Simulation summary

Calculations on Re at a substitutional site (Re(Au)) in Au in Fm-3m, No. 225 with RPBE (remark: the same calculation in PBEsol missed its lab check) yield a relaxation volume of -2.7 Å^3, a biaxial strain coefficient of the formation energy, (111) plane, tensile strain positive of 12 meV/% and a ∂E_form/∂ε for [100] uniaxial loading with free lateral relaxation, tensile strain positive of 2 meV/%.
With LAK on r2SCAN geometries, we obtain for an In atom (neighbours O at 2.06, 2.06, 2.07 and 2.09 Å; nearest metal Ga at 3.28 Å; 3.86 Å from the defect) at an O vacancy (charge +1; the missing O was bonded to 3 In; nearest metals In at 2.1 Å, In at 2.3 Å, In at 2.5 Å, Ga at 3.2 Å and Zn at 3.6 Å) in amorphous InGaZnO4 of low density (4.75 g/cm³) (remark: not checked against measurements; a learned potential made the glass; it may ionize in a larger cell; the isotropic part lacks core polarization; this form is never the stable one in HSE06) a ¹¹⁵In isotropic hyperfine coupling constant of 241 MHz, a smallest-magnitude principal value of the ¹¹⁵In hyperfine tensor of 240 MHz, a ¹¹⁵In HFCC (intermediate-magnitude principal component) of 241 MHz and a ¹¹⁵In A-tensor principal value (largest by absolute value) of 241 MHz.
With r2SCAN, we obtain for Si-for-Hf substitution in the TaN(001)/a-HfO2/TaN(001) stack (2.4 Å from the terminating plane of the electrode at interface 1, local bonding 1 N + 6 O, density per area 8.0×10¹³ cm⁻²) (remark: one site in one model; includes a wider rearrangement of the stack; not checked against measurements) a defect formation energy (DFE) at the electrode EF for Si and Hf(hcp) reservoirs of 2.97 eV.
With ωB97M-V/C-PCM//B3LYP-D4, we obtain for the aqueous cleavage of the Ge-Ge bond of GeH3-GeH3 (a cluster model of germanium) by F⁻ (3 further explicit waters, etchant at 1 mol/L, direct path with no adduct) (remark: this method missed its lab check; no saddle was found, so a constrained structure stands in for it) a relative Gibbs free energy of TS1 (Ge-F bond making, Ge-Ge bond breaking, 25 °C, separated reactants = 0) of 129.5 kJ/mol and a G(TS2) − ΣG(isolated reactants) for the Ge–O bond-forming step at 25 °C of 134.4 kJ/mol.
With r2SCAN+rVV10 on rescaled rev-vdW-DF2 geometries, we obtain for the Sb_Si defect at a site 4.2 Å beneath the Ru/Si-terminated (110) surface of CsCl-structured RuSi (remark: the same calculation in rev-vdW-DF2 missed its lab check on pure metals) an E_form(Sb_Si) with respect to SbH3(g) − 3/2 H2(g) and solid Si of 1.38 eV.
Calculations on the aqueous Si(OH)3-F + H2O reaction (Si-F cleavage) (in neat water with 3 additional explicit waters, associative route) with DLPNO-CCSD(T)/CBS//B3LYP-D4 plus ωB97M-V/SMD solvation (remark: this method missed its lab check) yield a largest free energy barrier at 25 °C measured from the reactants or any preceding minimum of 88.1 kJ/mol and a log10 of the pseudo-first-order Eyring rate constant per bond in s⁻¹ at 25 °C in pure water of -2.6.
Calculations on the reaction SiN(CH3)2* → N(CH3)2* + Si* on Si-terminated ZrSi2(021) (axes c < a < b) with rev-vdW-DF2 yield a breaking N-Si bond distance at the TS of 2.31 Å, an imaginary frequency of the transition state (magnitude, rigid slab) of 69 cm⁻¹, a transition-state net Bader charge of the adsorbate of -0.76 e and a zero-point energy contribution to the forward activation barrier of -0.02 eV.
With LAK on r2SCAN geometries, we obtain for an In atom (bonded to 6 O at 2.11 to 2.28 Å) in non-crystalline In–Ga–Zn oxide with [In]:[Ga]:[Zn] = 2:1:2 (no defects, quench #4) (remark: such values missed their lab check, which had only other elements; a learned potential made the glass) an indium-115 quadrupolar coupling C_Q of 145 MHz.
With r2SCAN+rVV10, we obtain for monoclinic (P21/c) Hf0.5Zr0.5O2 with Ga on 12.5% of the cation sites and compensating vacancies on 3.12% of the O sites (clamped to the polar phase's (111) plane at -2% biaxial strain, in its own lowest orientation, one quasi-random Hf14Zr14Ga4O62 cell) (remark: the monoclinic phase is strongly distorted) an effective coordination number (ECN) of O of 3.1 and a d_mean(O), bond length of 2.091 Å.
Calculations on MoO2F2 + SiH2Cl2 → MoH(O)2F + SiHCl2F (gas-phase ligand exchange) with PW6B95-D3(BJ)//ωB97X-D3(BJ) (remark: not checked against measurements) yield an enthalpic barrier at 298 K from infinitely separated reactants along the singlet reaction path of 56.9 kJ/mol.
With HSE06-D3(BJ)//r2SCAN+rVV10, we obtain for the reaction Si2H6(g) → Si2H5* + H* (dissociative adsorption) at the two atoms of one dimer (bare Ge and bare Ge) on clean Ge(001)-2×1, strained by +1.5% in its plane (2.64 nm² cell) (remark: r2SCAN+rVV10 missed its lab check on barriers) a forward reaction barrier from the adsorbed state of 0.60 eV, a ΔE‡ measured from the infinitely separated reactants of -0.15 eV, a reverse barrier of 1.80 eV and an overall energy barrier (largest rise from any state to a later one) of 0.60 eV.
With scalar-relativistic r2SCAN, we obtain for the isolated neutral Ne–Re diatomic system (lowest electronic state found, classical scattering, repulsive part of the potential, Ne projectile on a stationary Re target, lab-frame energy) (remark: not checked against measurements) a nuclear stopping power per unit atomic number density at 111 eV of 65.2 eV Å², a nuclear stopping power per unit atomic number density at 333 eV of 116 eV Å², a nuclear stopping power per unit atomic number density at 1108 eV of 203 eV Å² and a nuclear stopping power per unit atomic number density at 3325 eV of 305 eV Å².
Calculations on (ethylcyclopentadienyl)(pyrrolyl)ruthenium adsorbed on a full inhibitor layer of bis(dimethylamino)dimethylsilane (bound by SiMe2(NMe2)2 → SiC6H17N2* + ½ H2; 1.9 per nm²), less one molecule per cell, on bare Ru(0001) (1.57 nm² cell, gas at 10 Pa) with transition-state theory on optB88-vdW//r2SCAN+rVV10 (remark: not checked against measurements; with estimated vibrations) yield a log10 of the equilibrium site occupancy (fraction of sites) by the intact molecule at 250 °C, neglecting reactions of 0.0.
Calculations on AlN (wurtzite), Sr content 25% and Zr content 25% of cation sites (fully relaxed, single Al24Sr12Zr12N48 SQS, single domain) with PBEsol (remark: not checked against measurements) yield a piezoelectric coefficient e33 of 2.02 C m⁻², a piezoelectric coefficient e31 of -0.46 C m⁻², a piezoelectric coefficient e15 of -0.38 C m⁻² and an effective thin-film piezoelectric coefficient e31,f of -1.95 C m⁻².
With PBEsol, we obtain for Si-for-Mo substitution at the (103)[010] symmetric tilt grain boundary in MoSi2 with the C11b structure (areal concentration: one antisite defect in every 0.99 nm²) (remark: not checked against measurements) a Rice-Wang change in work of separation per antisite atom, with the antisite atom at its most stable site on either fracture surface (negative = embrittling) of -3.01 eV.
Calculations on an O atom (neighbours Zn at 1.94 Å (which has 4 O), Zn at 1.98 Å (4 O), Zn at 2.01 Å (4 O), In at 2.28 Å (6 O)) in non-crystalline In–Ga–Zn oxide with [In]:[Ga]:[Zn] = 5:1:3 (defect-free, quenched sample 2, rearranged to a lower-energy structure, broadened by 1 eV, energy axis aligned to the experimental ZnO peak) with r2SCAN with half a core hole (remark: such values missed their lab check; a learned potential made the glass) yield an O K-edge absorption onset at a cross section of 0.25 Mb of 531.68 eV, an O K-edge XAS centroid (528–548 eV) of 538.69 eV, an energy of the 1st of 3 peaks in the oxygen K-edge X-ray absorption spectrum of 534.5 eV, an O K-edge XAS peak position (peak 2 of 3) of 536.7 eV and a position of the 3rd of 3 oxygen K-edge X-ray absorption peaks of 542.7 eV.